DFT results

crystal  space group  case  theory  remark  result
Ge (Fd-3m) with V on 3.12% of the Ge sites (1.4×10²¹ cm⁻³)  -  periodic array of neutral dopants, at the undoped r2SCAN lattice, no spin-orbit coupling, conduction band edge taken at L  HSE06 on r2SCAN geometries  not checked against measurements  mean energy of the minority-spin V d level in the conduction band (above the valence band edge) 2.34 eV; bottom of the minority-spin V d level in the conduction band (above the valence band edge) 2.34 eV; top of the minority-spin V d level in the conduction band (above the valence band edge) 2.34 eV; filling of the minority-spin V d level in the conduction band 0.0 %; share on V of the minority-spin V d level in the conduction band 42 %
an extra Rh atom in amorphous sp²-bonded BN  -  charge +1, mean over cells' lowest sites  DFT (r2SCAN)  the glass is a bond-switching model; the guest binds to a flaw of the glass in some cells  Bader charge of Rh 0.47 e; net spin moment 0.0 μB
fluorinated α-Al2O3(0001), θ(F) = 10.2 nm⁻²  -  ligand transfer F* + NbCl5 → Cl* + NbFCl4, which hands Cl to a top Al atom (originally bonded to 2 O and 2 F), in-plane supercell area: 1.37 nm2  r2SCAN+rVV10  not checked against measurements; the starting site has a lower form  adsorption energy before reaction (negative if bound) -1.36 eV; reaction energy (from the separated reactants to the separated products) -0.04 eV; reaction energy (from the separated reactants to the adsorbed products, before desorption) -1.36 eV; desorption energy of the gaseous product 1.32 eV
ordered Hf0.5Zr0.5O2  Pc  H_i-Al_Hf complex, polar orthorhombic phase, Hf and Zr in alternate (001) planes, charge -1, spin 1/2, about C1 symmetry, nucleus: Zr with 7 O at 2.04 to 2.31 Å, 3.55 Å from the atom with the most spin  r2SCAN on HSE06 geometries  not checked against measurements; this charge is never the stable one  quadrupole coupling eQVzz/h of ⁹¹Zr 21.0 MHz
a-InGaZnO (In:Ga:Zn = 1:2:1)  -  Ga atom (bonded to 5 O; 3.74 Å from the defect) at an O vacancy with one H 2.3 Å away (charge -1; as H on metal; the missing O was bonded to 1 In, 2 Ga and 1 Zn; the metals nearest to the vacant site are Ga at 1.6 Å, In at 1.7 Å, Ga at 2.5 Å, Zn at 2.6 Å and In at 3.7 Å)  LAK on r2SCAN geometries  such values missed their lab check; a learned potential made the glass; metals trap two of the electrons, and in HSE06 such forms are almost never as stable as charge +1  quadrupole coupling C_Q of ⁷¹Ga 23.0 MHz
m-hafnia  -  V_O-Y_Hf complex, O sublattice position coordinated by 3 Hf atoms, mean separation 2.08 Å, total spin magnetization 1 μB (charge state 0), 0 μB (charge state -1)  HISS + one-dimensional multiphonon theory with HSE06 coupling  other routes probably dominate; depends on where the coupling is taken; such values missed their lab check badly, and real capture can be far faster  direct multiphonon capture cross-section at 300 K (electron capture at charge 0) 9e-17 cm²
Si42C10O64 model of amorphous silicon oxycarbide containing 9 at.% carbon and no hydrogen  -  reaction Si-C + HCl → Si-Cl + H-C of one molecule with one Si-C bond, at one 1.89 Å bond picked as typical, with the attacked Si bonded to 3 O and 1 C, and the leaving C to 4 Si at angles of 107°, 114° and 117° to the bond, at the transition state  r2SCAN+rVV10  the glass is a bond-switching model  Bader charge of the attacked Si 3.14 e; Bader charge of the leaving C -2.25 e; Bader charge of the molecule's Cl -0.66 e; Bader charge of the transferred H 0.09 e
Cu(hfac)(cod) adsorbed on Al/Cu-terminated η2-CuAl(001) (axes b < c < a)  -  cod: 1,5-cyclooctadiene, hfac: hexafluoroacetylacetonate  detailed balance with unit sticking on optB88-vdW//rev-vdW-DF2  the same calculation in rev-vdW-DF2 missed its lab check on binding energies; an adsorbed state has a lower form, perhaps behind a barrier; some starts fell apart, so it may be short-lived  log10 of the desorption rate constant in s⁻¹ (200 °C) -18.6; log10 of the desorption rate constant in s⁻¹ (300 °C) -11.9; log10 of the desorption rate constant in s⁻¹ (400 °C) -7.3
inward diffusive transport of P at the mixed Si–Ti termination of Ti5Si3(0001)  -  2.1 P/nm², most stable site at depth ≤ 2.15 Å → most stable site at 2.15–4.3 Å depth  BEEF-vdW on rescaled rev-vdW-DF2 geometries  not checked against measurements  overall barrier (without zero-point energy) 3.44 eV
indium phosphide  -  Mg_In-Be_In complex, lowest formation energy configuration for each q  DFT (r2SCAN)  the pair may not be bound  relaxation volume (charge -2, Fermi level at the valence band top) -27.6 Å³; relaxation volume (charge -2, Fermi level at the conduction band bottom) -55.0 Å³; slope of the formation energy with tensile biaxial strain in the (001) plane (charge -2, Fermi level at the valence band top, minimum over orientations) 100 meV/%; slope of the formation energy with tensile biaxial strain in the (001) plane (charge -2, Fermi level at the valence band top, maximum over orientations) 110 meV/%; slope of the formation energy with tensile strain under uniaxial stress along [110] (charge -2, Fermi level at the valence band top, minimum over orientations) 48 meV/%; slope of the formation energy with tensile strain under uniaxial stress along [110] (charge -2, Fermi level at the valence band top, maximum over orientations) 55 meV/%
melt-quenched amorphous InGaZnO4 (quench rate 270 K/ps)  -  O atom (of a hydroxyl; neighbours In at 2.15 Å (which has 5 O), Zn at 2.30 Å (5 O), In at 2.42 Å (5 O); H at 0.974 Å; 0.97 Å from the defect) at interstitial H (charge +1; as a hydroxyl; nearest metals Zn at 2.6 Å, In at 2.6 Å, In at 2.7 Å, Zn at 2.9 Å and Ga at 3.2 Å), broadening of 1 eV, energy axis shifted so the ZnO peak matches experiment  r2SCAN with a full core hole  such values missed their lab check; a learned potential made the glass; includes a lasting rearrangement of the glass  onset of the O K-edge absorption (where the cross-section reaches 0.25 Mb) 532.87 eV; centroid of the O K-edge absorption (over 528 to 548 eV) 539.08 eV; peak energy of the O K-edge absorption (the only peak) 536.5 eV
reaction SiH3CH3* → CH3* + SiH3* on the Ni/Si termination of NiSi(111) precovered by Cl at 6.9 per nm²  -  periodic surface cell of 1.16 square nanometres  harmonic transition-state theory on RPBE//rev-vdW-DF2  the layer rearranges into a higher form than its reference, and a lower one may exist; the barrier may be too high, as the path starts above the reactants' lowest state; the saddle has no imaginary mode on a rigid slab  log10 of the backward rate constant in s⁻¹ (300 °C, per site at unit coverages) -7.2
the reaction Rh(acac)(cod)* → Rh(cyclo[CCH2CH2CHCHCH2CH2CH])(acac)* + H* on Rh(211) precovered with 5.6 CH3 per nm²  -  1.78 nm² cell, acac: acetylacetonate, cod: 1,5-cyclooctadiene  harmonic transition-state theory on rev-vdW-DF2  this method missed its lab check on clean surfaces' barriers; may be too fast, as any rise to the separated fragments isn't counted  log10 of the forward rate constant in s⁻¹ (200 °C) 9.3; log10 of the forward rate constant in s⁻¹ (300 °C) 9.9; log10 of the forward rate constant in s⁻¹ (400 °C) 10.3; log10 of the reaction probability per collision from the gas (300 °C, if the layer doesn't block it) -1.3
germanium  -  V_Ge-In_Ge complex, total spin moment of 1 μB in the -2 charge state and 0 μB in the -3 charge state  DD-r2SCAN  it has rearranged away from the named sites; depends on the cell's size; such barriers missed their lab check, and real ones can be far lower  classical capture barrier from the configuration-coordinate curves (electron capture at charge -2) 0.13 eV; Marcus capture barrier (electron capture at charge -2) 0.16 eV
(0001) face of beta-Si3N4 bearing 6.0 OH and 6.0 NH species per square nanometre  -  C atom (in C11H24HfN3; bonded to H, 2 C and Hf; one of 5 alike) of reacted HfCp(NMe2)3 (turned into C11H24HfN3 (with H from the slab, on O)), 0.67 nm⁻² coverage  HSE06 ΔSCF on r2SCAN+rVV10 geometries  its lab check passed, but had no case like this; the surface is metastable, as it has a lower form; other products may be lower  core-level C 1s binding energy (from the vacuum level of the adsorbate-free surface, calibrated to one measured line) 289.79 eV
4H-silicon carbide  -  Ti_Si-Be_Si complex, 4H polytype, charge 0, spin 1, on the hexagonal site of Si and the quasi-cubic site of Si, about Cs symmetry, nucleus: Ti with 4 C at 1.99 to 2.06 Å, part of the defect, 4.33 Å from the atom with the most spin  hybrid DFT (HSE06)  -  net spin on the atom (in its Voronoi cell) 0.101 electrons; net s spin on the atom (in its PAW sphere) 0.003 electrons; net p spin on the atom (in its PAW sphere) 0.011 electrons; net d spin on the atom (in its PAW sphere) 0.093 electrons
antimony(III) telluride  -  recoil event initiated on the tellurium sublattice, tetradymite, 3 Sb neighbours, 140 atoms, 0 K, r2SCAN+rVV10 lattice, kick direction [0.09 0.91 -1 0.08], 16° off the nearest bond, impact parameter 0.8 Å at the Sb atom 2.9 Å downstream, one simulation after a 17.2 eV kick  RPBE on r2SCAN geometries  not checked against measurements  energy stored in the relaxed damage 1.13 eV
ZrSiO4 glass  -  one Kr atom, min.-energy site, 1 cell, d(center–nearest atom) = 2.37 Å in pristine glass, min. contact d(Kr···O) = 2.79 Å  rev-vdW-DF2 on r2SCAN+rVV10 geometries  not checked against measurements; a learned potential made the glass  solution energy (from the free gas, negative if bound) 0.71 eV
α-germanium selenide  Pnma  Cr_i, best-case growth conditions for incorporation, μ_Cr = -1.56 eV with the elemental standard state as zero  r2SCAN+rVV10 with HSE06 band edges  a lower state may be missing; not checked against measurements  formation energy with Fermi level at valence band top (charge -1) 3.95 eV
amorphous In-Ga oxide (In:Ga = 3:1)  -  O atom (bonded to 1 In and 2 Ga; 3.87 Å from the defect) at an O vacancy with one H 3.6 Å away (charge -1; as H on metal; the missing O was bonded to 3 In and 1 Ga; the metals nearest to the vacant site are Ga at 1.3 Å, In at 1.7 Å, In at 2.6 Å, In at 2.6 Å and In at 3.7 Å)  DFT (r2SCAN)  not checked against measurements; a learned potential made the glass; metals trap two of the electrons, and in HSE06 such forms are almost never as stable as charge +1; without the cell's charged background, about 0.2 eV higher per unit of positive charge; with the core hole its sign may differ  initial-state O 1s binding-energy shift (relative to its element's mean in the defect-free film) -0.18 eV; initial-state O 1s binding-energy shift (relative to the same atom without the defect) 0.02 eV
silicon vacancy near the interface of HfO2/SiO2 on the (001) surface of Si  -  Si region, 7.2 Å from its upper (001) boundary with SiO2 (interface no. 1), 4 Si in the site's first coordination shell  hybrid DFT (HSE06)  one site in one model; a nearby site is lower; a lower state of another sort isn't counted; the defect moves or rebonds away from this site; this method missed its lab check; includes rebonding  vertical level above valence band of Si (charge 0 to -1) 0.99 eV; relaxation energy after the vertical transition (charge 0 to -1) 0.47 eV; vertical level above valence band of Si (charge -1 to 0) 0.34 eV; relaxation energy after the vertical transition (charge -1 to 0) 0.18 eV; mass-weighted displacement ΔQ between the charge states (0/-1) 10.0 amu^½ Å
cobalt disilicide  Fm-3m  random substitution of cobalt by silver, 17% of Co sites, equivalent to 5.8 per 100 total lattice sites  DFT (PBEsol)  -  typical distance from Ag to the nearest Ag 3.78 Å; typical distance from Ag to the nearest Co 3.78 Å; typical distance from Ag to the nearest Si 2.47 Å; typical distance from Co to the nearest Co 3.76 Å; typical distance from Co to the nearest Si 2.26 Å; typical distance from Si to the nearest Si 2.57 Å
Ni3Sn4  C2/m  -  RPBE + Boltzmann transport  the same calculation in r2SCAN missed its lab check  phonon-limited resistivity at 373 K (xx, along a) 28.8 μΩ cm; phonon-limited resistivity at 373 K (yy, along b) 14.2 μΩ cm; phonon-limited resistivity at 373 K (zz) 26.4 μΩ cm; phonon-limited resistivity at 373 K (xz) 9.87 μΩ cm; phonon-limited resistivity at 373 K (averaged over directions) 19.5 μΩ cm
amorphous In-Zn oxide (In:Zn = 5:1)  -  O atom (bonded to 4 In at 2.12 to 2.30 Å), defect-free, quenched sample 7  HSE06 on r2SCAN geometries  such values missed their lab check; a learned potential made the glass  quadrupole coupling C_Q of ¹⁷O -2.41 MHz